Simulation summary

hybrid DFT (HSE06) gives orthorhombic Ba2CuF6 (Cmce) a calculated E_LUMO − E_HOMO of 4.753 eV and a maximum spin magnetic moment on a single atom of 0.807 Bohr magnetons.
DFT (r2SCAN) predicts that lead-site antimony (SbPb) (site 3 of 8) in triclinic Pb8S5Se3 (P1) (1 in 16) has a calculated E_LUMO − E_HOMO of 0.000 eV.
DFT (r2SCAN) gives orthorhombic Ga2Al3As3Sb2 (Imm2) an orientationally averaged effective hole mass (harmonic average) of 0.188 m₀.
hybrid DFT (HSE06) predicts that a neutral scandium-on-hafnium antisite defect (ScHf) in tetragonal ScHfZr2 (P4/mmm) (32-atom cell, from the pure elements) (remark: doubtful: it includes the strain energy of another functional's geometry) has a formation enthalpy of -0.20 eV.
SOGGA gives fluorine-site chlorine (ClF) (site 1 of 6) in triclinic PdAgF6 (P-1) (1 in 36) (remark: doubtful: the average over energy may be far from the value at the Fermi level itself, and can even change the other way) a density of states N(E) averaged over approximately EF ± 0.4 eV of 0.567 states/eV per atom.
DFT (PBEsol) gives a neutral chromium vacancy defect (VCr) (6-fold site) in triclinic Cr3AgO8 (P-1) (36-atom cell) (remark: doubtful: it relaxed to a cell whose proportions differ from the given one's by over 8%) a net spin magnetisation per cell of 3 Bohr magnetons and a maximum spin magnetic moment on a single atom of 1.435 Bohr magnetons.
r2SCAN+rVV10 predicts that the (10-10) surface plane of rhombohedral Sc4PdNi3 (R-3m) (3.9 Å film) has a density of states N(E) averaged over approximately EF ± 0.2 eV of 0.752 states/eV per atom.
DFT (PBEsol) predicts that monoclinic Pb2Sn2SeTe3 (C2/m) has an E_form of -0.36 eV per atom.
SevenNet-0 (machine-learned potential) gives rhombohedral Ga3AlP2Sb2 (R3m) a bulk elastic modulus of 47 GPa.
DFT (PBEsol) predicts that rhombohedral In2CrAlO6 (R3) has an E_form of -2.03 eV per atom.
hybrid DFT (HSE06) predicts that beta-MoB2 (R-3m) has a density of states N(E) averaged over approximately EF ± 0.4 eV of 0.245 states/eV per atom.
MS0 predicts that orthorhombic ZrNbFe2AsP (Pmn2_1) (remark: doubtful: it includes the strain energy of another functional's geometry) has an E_form of -0.73 eV per atom.
r2SCAN+SOC gives a neutral niobium-on-tantalum antisite defect (NbTa) in monoclinic Ta2Nb4Si5 (C2/c) (44-atom cell) a density of states N(E) averaged over approximately EF ± 0.4 eV of 0.472 states/eV per atom.
hybrid DFT (HSE06) gives the (1 1 0) surface plane of cubic ZrPtPdIn (F-43m) (4.6 Å film) a density of states N(E) averaged over approximately EF ± 0.2 eV of 0.608 states/eV per atom.
PBEsol+DMFT gives the (110) surface of ZrNbMn2 (Fm-3m) (8.7 Å film) a calculated band-gap energy of 0.00 eV.
TASK predicts that silicon-site phosphorus (PSi) in a sheet of SiC (6.25% P) has an electron affinity (EA) of 2.17 eV.